Computed values

crystal, theory, energy relative to the P21/c structure [meV/atom]
rutile hafnium oxide, PW91, 27.04